First-principles data

- olivine LFP, element: Li: PBEsol, with no atom moved mean voltage for removing all the Li, by plain PBEsol 2.68 V